* W3MoSe2S6 (P3m1): r2SCAN+rVV10 and r2SCAN highest thickness-shear piezoelectric coupling K² 0.0 %, maximum e31,f 0.05 C/m², (e31,f²/ε)_max 0.02 GPa
* FeSi-type OsSi (P213): r2SCAN highest thickness-shear piezoelectric coupling K² 3.4 %, maximum e31,f 1.31 C/m², (e31,f²/ε)_max 5.8 GPa
* nickelaustinite (CaNi(AsO4)(OH)): r2SCAN+U and HSE06 highest thickness-shear piezoelectric coupling K² 0.1 %, maximum e31,f 0.07 C/m², (e31,f²/ε)_max 0.06 GPa
* Li3VO4 (Pmn21): r2SCAN highest thickness-shear piezoelectric coupling K² 8.7 %, maximum e31,f 0.64 C/m², (e31,f²/ε)_max 5.9 GPa
* CdS (P63mc): r2SCAN+rVV10 and r2SCAN highest thickness-shear piezoelectric coupling K² 5.0 %, maximum e31,f 0.43 C/m², (e31,f²/ε)_max 2.3 GPa
* Ge4SiS6 (Cc, No. 9): r2SCAN+rVV10 and r2SCAN highest thickness-shear piezoelectric coupling K² 9.3 %, maximum e31,f 0.40 C/m², (e31,f²/ε)_max 1.6 GPa
* Na3VOS3 (Cmc21): r2SCAN highest thickness-shear piezoelectric coupling K² 2.1 %, maximum e31,f 0.21 C/m², (e31,f²/ε)_max 0.65 GPa
* CaMg2Al2N4 (Cm, No. 8): r2SCAN highest thickness-shear piezoelectric coupling K² 15.2 %, maximum e31,f 1.89 C/m², (e31,f²/ε)_max 21.5 GPa
* orthorhombic GeS2 (Fdd2, No. 43): r2SCAN+rVV10 and r2SCAN highest thickness-shear piezoelectric coupling K² 0.8 %, maximum e31,f 0.08 C/m², (e31,f²/ε)_max 0.1 GPa
* La3AlVSe7 (P63): r2SCAN+rVV10 and HSE06 highest thickness-shear piezoelectric coupling K² 16.6 %, maximum e31,f 1.18 C/m², (e31,f²/ε)_max 8.3 GPa
* Ge2TeSe (Pmc2_1, No. 26): r2SCAN+rVV10 and r2SCAN highest thickness-shear piezoelectric coupling K² 49.5 %, maximum e31,f 6.11 C/m², (e31,f²/ε)_max 21.1 GPa
* InB5O8(OH)2 (C2, No. 5): r2SCAN highest thickness-shear piezoelectric coupling K² 0.9 %, maximum e31,f 0.39 C/m², (e31,f²/ε)_max 2.4 GPa
* LiGeBO4 (I-4, No. 82): r2SCAN highest thickness-shear piezoelectric coupling K² 4.8 %, maximum e31,f 0.63 C/m², (e31,f²/ε)_max 6.6 GPa
* CrNbO4 (I4_1md, No. 109): r2SCAN+U and HSE06 highest thickness-shear piezoelectric coupling K² 3.0 %, maximum e31,f 1.43 C/m², (e31,f²/ε)_max 4.6 GPa
* Ca2Mn2Si4O11(OH)4·2H2O (C2, No. 5): r2SCAN+U and HSE06 highest thickness-shear piezoelectric coupling K² 0.7 %, maximum e31,f 0.21 C/m², (e31,f²/ε)_max 0.75 GPa
* MgGaAlTe3Se (P1, No. 1): r2SCAN+rVV10 and r2SCAN highest thickness-shear piezoelectric coupling K² 0.8 %, maximum e31,f 0.15 C/m², (e31,f²/ε)_max 0.26 GPa
* Ni2Fe3P6TeO24 (R3, No. 146): r2SCAN+U and HSE06 highest thickness-shear piezoelectric coupling K² 0.6 %, maximum e31,f 0.27 C/m², (e31,f²/ε)_max 0.84 GPa
* chalcopyrite CuAlSe2 (I-42d): r2SCAN highest thickness-shear piezoelectric coupling K² 0.1 %, maximum e31,f 0.06 C/m², (e31,f²/ε)_max 0 GPa
* Ca2La2MgTi3O12 (P1, No. 1): r2SCAN highest thickness-shear piezoelectric coupling K² 7.9 %, maximum e31,f 4.08 C/m², (e31,f²/ε)_max 15.6 GPa
* BaHfSi3O9 (P-6c2): r2SCAN highest thickness-shear piezoelectric coupling K² 0.7 %, maximum e31,f 0.23 C/m², (e31,f²/ε)_max 0.7 GPa
* BaLaGaO4 (P2_12_12_1, No. 19): r2SCAN highest thickness-shear piezoelectric coupling K² 0.0 %, maximum e31,f 0.09 C/m², (e31,f²/ε)_max 0 GPa
* TiNb(PO4)3 (R3c, No. 161): r2SCAN highest thickness-shear piezoelectric coupling K² 0.1 %, maximum e31,f 0.09 C/m², (e31,f²/ε)_max 0.08 GPa
* In2VO5 (Pna2_1, No. 33): PBEsol+U highest thickness-shear piezoelectric coupling K² 0.2 %, maximum e31,f 0.27 C/m², (e31,f²/ε)_max 0.4 GPa
* PtSnSe (P2_13, No. 198): r2SCAN highest thickness-shear piezoelectric coupling K² 0.0 %, maximum e31,f 0.06 C/m², (e31,f²/ε)_max 0.01 GPa
* Ce3BeCrS7 (P6_3, No. 173): r2SCAN+U and PBEsol+U highest thickness-shear piezoelectric coupling K² 5.9 %, maximum e31,f 0.64 C/m², (e31,f²/ε)_max 2.6 GPa
* rhombohedral NdAl3(BO3)4: r2SCAN highest thickness-shear piezoelectric coupling K² 11.6 %, maximum e31,f 1.58 C/m², (e31,f²/ε)_max 28.7 GPa
* MgZnSeS (R3m): r2SCAN highest thickness-shear piezoelectric coupling K² 1.4 %, maximum e31,f 0.19 C/m², (e31,f²/ε)_max 0.5 GPa
* Al2SiSe (I-42d, No. 122): r2SCAN highest thickness-shear piezoelectric coupling K² 1.0 %, maximum e31,f 0.21 C/m², (e31,f²/ε)_max 0.44 GPa
* In7RhGeO8 (F-43m, No. 216): r2SCAN highest thickness-shear piezoelectric coupling K² 3.8 %, maximum e31,f 0.70 C/m², (e31,f²/ε)_max 3.3 GPa
* VCoGe (F-43m, No. 216): r2SCAN highest thickness-shear piezoelectric coupling K² 7.0 %, maximum e31,f 1.85 C/m², (e31,f²/ε)_max 9.3 GPa
* ZnCr2TiO6 (R3, No. 146): r2SCAN+U and HSE06 highest thickness-shear piezoelectric coupling K² 8.4 %, maximum e31,f 1.05 C/m², (e31,f²/ε)_max 8.0 GPa
* FeScIn2O6 (R3): r2SCAN+U and HSE06 highest thickness-shear piezoelectric coupling K² 1.7 %, maximum e31,f 0.33 C/m², (e31,f²/ε)_max 0.68 GPa